First-principles data

r²SCAN predicts that a (11-20)-oriented SrPtZn surface (space group P63/mmc, no. 194) (d_slab = 8.7 Å) has a mean distance to the closest neighbouring atom of 2.704 Å, a slab thickness between the outermost nuclei of 6.716 Å and a closest atom–atom distance of 2.458 Å.
r²SCAN+SOC predicts that a (110)-oriented LaCu2 surface (space group I41/amd, no. 141) (d_slab = 12.7 Å) (remark: doubtful: it includes the strain energy of another functional's geometry) has a surface formation energy of 1.03 J/m2.
r²SCAN predicts that the (100) surface of TaNbWSi6 (space group Fmm2) (6.9 Å film) has a density of states within about 0.2 eV of the Fermi energy of 0.559 states/eV per atom.
PBEsol gives a neutral bismuth-on-gold antisite (site 2 of 2) in Au4In10Bi (space group P-1, no. 2) (periodic cell with 30 atoms) a density of states within about 0.4 eV of the Fermi energy of 0.381 states/eV per atom.
r²SCAN+D3(BJ) predicts that a (10-10)-oriented Sc3As2S surface (space group P-3m1, no. 164) (d_slab = 9.8 Å) has a theoretical VBM–CBM gap of 0.00 eV.
r²SCAN+D3(BJ) gives an aluminum dopant on a mercury site (site 3 of 3) in MgCd4Hg3S8 (space group P3m1, no. 156) (1 of 9 replaced) (remark: doubtful) a cell spin magnetic moment of 0.333 μB and a largest single-site spin moment (m_max) of 0.027 μB.
PBEsol gives a (100)-oriented MgHg2S3 surface (space group Cmc21, no. 36) (d_slab = 18.4 Å) an electron affinity χ of 4.81 eV.
GAM predicts that a (11-20)-oriented Ba2Ga3Si surface (space group P-6m2, no. 187) (d_slab = 6.5 Å) has an E_vac − EF of 3.04 eV.
vdW-DF3-opt2 gives a sheet of AsP (space group R-3m) (3 layers) (remark: doubtful) an E_vac − EF of 4.16 eV.
PBEsol+DMFT predicts that Ti2InS (space group R-3m) has a maximum long-time d-shell magnetic moment in the paramagnetic phase of 0.204 μB and a highest instantaneous on-site magnetic moment of the d electrons of 1.676 μB.
r²SCAN+D3(BJ)-ATM gives the (100) surface of CaYSe2F (space group P4/nmm) (7.9 Å film) a surface formation energy of 0.81 J/m2.
HSE12s predicts that Co substituting for Ru in Hf2RuSi2 (space group C2/m) (1 in 6) has a density of states within about 0.4 eV of the Fermi energy of 0.354 states/eV per atom.
HISS gives a (11-20)-oriented BaNiCu2 surface (space group R-3m, no. 166) (d_slab = 4.2 Å) a density of states within about 0.2 eV of the Fermi energy of 0.457 states/eV per atom.
rev-vdW-DF2 gives HfTaSe4 (space group P-1, no. 2) a volume per atom of 23.1 Å³ per atom.
r²SCAN+SOC gives Hf3Cu4Si2 (space group P-62m, no. 189) a density of states within about 0.4 eV of the Fermi energy of 0.312 states/eV per atom.
r²SCAN gives Ti2Co3Al (space group Cmmm) an a of 4.150 Å, a unit-cell edge length b of 12.44 Å, a lattice constant c of 2.952 Å, a crystal density of 6.530 g/cm³, a mean distance to the closest neighbouring atom of 2.527 Å and a closest atom–atom distance of 2.507 Å.
r²SCAN+rVV10 gives a neutral carbon interstitial defect in WNi2 (space group P6/mmm, no. 191) (periodic cell with 36 atoms) (remark: doubtful) a density of states within about 0.4 eV of the Fermi energy of 0.647 states/eV per atom.
SOGGA predicts that a (11-20)-oriented In2Ga3AsSb4 surface (space group R3m, no. 160) (d_slab = 6.6 Å) has a VBM depth below vacuum of 4.66 eV.
PBEsol predicts that a neutral missing magnesium atom in Mg2CdZn2O5 (space group C2, no. 5) (30-atom cell, μi = μi(pure element)) has an E_form of 8.28 eV.
HSE06 predicts that BaPd2SnSb (space group P-1, no. 2) has a density of states within about 0.4 eV of the Fermi energy of 0.420 states/eV per atom.
HSE06 gives a neutral missing sulfur atom (site 3 of 6) in Cd5Zn2S6Se (space group R3m, no. 160) (42-atom cell, μi = μi(pure element)) an E_form of 2.97 eV.
r²SCAN gives Ir2Co2PbGeO12 (space group P31m) a volume per atom of 10.4 Å³ per atom.
AM05 gives InGa2BP4 (space group Pm, no. 6) (remark: doubtful: it includes the strain energy of another functional's geometry) a ΔE_mix vs. Pmm2 Ga3BP4 and Pmm2 In3BP4 of 22.76 meV/atom.
LDA gives a neutral nitrogen interstitial defect in PtAgBi2O6 (space group R3, no. 146) (periodic cell with 30 atoms) a density of states within about 0.4 eV of the Fermi energy of 0.320 states/eV per atom.
SevenNet-0+D3(BJ) (machine-learned potential) gives a nanosheet of LaFI2 (space group P63/mmc, no. 194) (4 ML) a cleaving energy of 0.23 J/m2.
HSE06 gives Ru2Si (space group C2/m, no. 12) a density of states within about 0.2 eV of the Fermi energy of 0.440 states/eV per atom.
r²SCAN predicts that a (100)-oriented K2TlPO4 surface (space group Imm2, no. 44) (d_slab = 8.5 Å) has a VBM depth below vacuum of 5.37 eV.
r²SCAN gives Mn2Ni12InGa (space group I4/mmm, no. 139) a density of states within about 0.4 eV of the Fermi energy of 0.662 states/eV per atom, a spin polarization around the Fermi energy of -37.98 %, a largest single-site spin moment (m_max) of 3.619 μB and a ΔE_mix vs. P4/mmm MnNi6Ga and P4/mmm MnNi6In of 7.914 meV/atom.
rVV10 gives a nanosheet of diindium pentatelluride (space group C2/m, no. 12) (1L nanosheet) a cleaving energy of 0.39 J/m2.
TASK predicts that a (110)-oriented NaCaCoH6 surface (space group F-43m, no. 216) (d_slab = 7.3 Å) has a theoretical direct band gap of 2.622 eV.
SOGGA gives a neutral missing aluminum atom in YMnAlS4 (space group Imma, no. 74) (periodic cell with 28 atoms) (remark: not the ground state) a density of states within about 0.4 eV of the Fermi energy of 0.248 states/eV per atom, a spin polarization around the Fermi energy of 77.74 %, a cell spin magnetic moment of 16.96 μB and a largest single-site spin moment (m_max) of 3.773 μB.
r²SCAN+SOC predicts that the (110) surface of MgCu2SiS2Se2 (space group Fmm2) (13.8 Å film) (remark: doubtful: it includes the strain energy of another functional's geometry) has a surface formation energy of 0.71 J/m2.